Calculated properties

Crystal & Symmetry & Case & Functional & Remark & net magnetization [μB per atom] \\
\hline
MnMoAs & - & (110) slab, approximately 8 Å thick, indexed in the ordered unit cell, with Cr on the outermost Mn sites & r2SCAN & doubtful & 0.46 \\
Mn2Pd3 & I4/mmm & - & BLYP & not the ground state & 1.79 \\
CuGeO$_{3}$(010) surface & P2$_{1}$/c, monoclinic & 6.8-Å-thick slab & PBEsol & doubtful: two programs disagree under PBEsol & 0.20 \\
VNiO$_{4}$ & C2/m, monoclinic & - & r2SCAN & - & 0.17 \\
Co3AuSn2 & P-3m1 & - & PBEsol+SOC & - & 0.33 \\
Co6BSi2 & P-62m & - & r2SCAN & - & 0.78 \\
NbCo2Te3 & P21/m & sheet, 2 layers & rVV10 & - & 0.35 \\
VNb$_{2}$S$_{6}$ & P$\bar{3}$1m, trigonal & - & rVV10 & - & 0.16 \\
AgCuCo$_{6}$ & Pmm2, orthorhombic & - & HSE12 & - & 1.58 \\
Al$_{2}$FeSc & P4/mmm, tetragonal & - & r²SCAN+rVV10 & - & 0.71 \\
TiFe2Rh & - & (110) film, about 8 Å thick, with Mn for the outermost Fe & PBEsol & doubtful & 1.29 \\
Ni$_{4}$Co$_{4}$Mn & - & (100) slab, around 11 Å in thickness, indices relative to the ordered structure's axes & PBEsol & - & 1.35 \\
MnS$_{2}$ & P6$_{3}$mc, hexagonal & two-dimensional structure, 1L nanosheet & HSE06 & - & 1.00 \\
Pt$_{4}$Ni$_{2}$CoFe & I4/mmm, tetragonal & - & r2SCAN & - & 1.10 \\
Co$_{5}$Fe$_{4}$ & I4/mmm, tetragonal & - & EV93 & - & 2.19 \\
Co$_{2}$ThP$_{2}$ & P4/nmm, tetragonal & - & MGGAC & - & 0.14 \\
Al$_{6}$MoNb & C2/m, monoclinic & - & SCAN+rVV10 & - & 0.08 \\
NiPd$_{4}$ & I4/mmm, tetragonal & - & PBEsol & doubtful: two programs disagree under PBEsol & 0.41 \\
CoFe$_{3}$Cr$_{4}$Mn$_{3}$Si$_{5}$ & R3m, rhombohedral & - & r2SCAN & doubtful & 0.13 \\
CoAuK$_{2}$O$_{4}$ & Amm2, orthorhombic & - & PBEsol & - & 0.25 \\
RuMnTa$_{2}$ & P4/mmm, tetragonal & - & PBEsol & - & 0.01 \\
Fe$_{3}$LaSr$_{2}$O$_{9}$ & P$\bar{3}$m1, trigonal & - & HSE06 & - & 0.87 \\
Co5Pd3 & Amm2 & - & PBEsol & - & 1.25 \\
CoAlMoTi$_{3}$ & Amm2, orthorhombic & - & r2SCAN & - & 0.10 \\